First-principles data

According to DFT-LDA, Ni2SeS(11-20) (P-6m2) (7.1 Å thick film) has a density of states within about 0.2 eV of the Fermi energy of 1.047 states/eV per atom.
At the PBE+D3(BJ) level, a 2D form of MoReS3Se (Pm) (1 layer thick) shows a density of states within about 0.2 eV of the Fermi energy of 0.509 states/eV per atom.
At the GGA-PBEsol level, the (100) surface of NiAl2 (C2/m) (6.3 Å film) shows a density of states within about 0.2 eV of the Fermi energy of 0.417 states/eV per atom.
At the DFT-LDA level, C54 TiSi2 (Fddd) shows a density of states within about 0.2 eV of the Fermi energy of 0.379 states/eV per atom.
According to GGA-PBE, HfZrN2(010) (C2/m) (4.8 Å thick film) has a density of states within about 0.2 eV of the Fermi energy of 0.653 states/eV per atom.
At the PBE+D3 level, AuCd(11-20) (P-6m2) (6.1 Å thick film) (remark: doubtful) shows a density of states within about 0.2 eV of the Fermi energy of 0.311 states/eV per atom.
At the GGA-PBE level, a (100) film of WP (about 11 Å thick, with Sb for the outermost P) shows a density of states within about 0.2 eV of the Fermi energy of 0.419 states/eV per atom.
According to r2SCAN meta-GGA, Li5Al4 (P-3m1) has a density of states within about 0.2 eV of the Fermi energy of 0.137 states/eV per atom.
According to GGA-PBE, a (10-11)-oriented slab of Ti2O (approx. thickness 11 Å, Ni instead of the outermost Ti) has a density of states within about 0.2 eV of the Fermi energy of 0.759 states/eV per atom.
At the r2SCAN meta-GGA level, AuCu3-type ScIn3(111) (Pm-3m) (12.9 Å thick film) shows a density of states within about 0.2 eV of the Fermi energy of 0.496 states/eV per atom.
At the GGA-PBEsol level, Ir2Pd3 (Immm) shows a density of states within about 0.2 eV of the Fermi energy of 1.357 states/eV per atom.
At the GGA-PBEsol level, Pt2Si(100) (I4/mmm) (5.9 Å thick film) shows a density of states within about 0.2 eV of the Fermi energy of 0.312 states/eV per atom.